At the HSE level, Li2 Na2 O4 Pt1 (Cm) (remark: doubtful: the cell and its end members may not have kept one structure) shows a ΔE$_{mix}$ vs. I4/m Li$_4$PtO$_4$ and I4/m Na$_4$PtO$_4$ of 44.18 meV/atom. According to GGA-PBEsol, Ir1 Sb1 (11$\bar{2}$0) (P6$_3$/mmc) (10.0 Å film) has a surface formation energy of 1.3 J/m2.